Computed values

| compound | symmetry | case | functional | remark | result |
|---|---|---|---|---|---|
| monoclinic lithium tellurite | Cc | -1% biaxial strain parallel to (100) | DFT (LDA) | - | largest O–ligand distance in the first coordination shell 2.152 Å; strain perpendicular to the (100) plane 1.093 % |
| magnesium oxide | - | +3% axial strain in the [111] direction | WC | - | conduction-band effective mass 0.34 m_e |
| tetragonal TiGeO₄ | P4̄2₁m | - | DFT (r2SCAN) | - | lattice constant a 4.496 Å; unit-cell parameter c 5.885 Å; ρ 5.152 g/cm³; average nearest-neighbour interatomic distance 1.903 Å; shortest Ti nearest-neighbour distance 1.955 Å; largest Ti–ligand distance in the first coordination shell 1.961 Å |
| tetragonal AgGaSn | I4mm | -1% biaxial strain parallel to (001) | DFT-PBEsol | doubtful | average Fermi velocity 10.83 10⁵ m/s; strain-induced change in total energy 1.150 meV atom⁻¹ |